Compound  Space group  System  Functional  Ionization potential [eV]
Sr2AuN  R-3m  (11-20) surface, 7.6 Å film  rev-vdW-DF2  2.85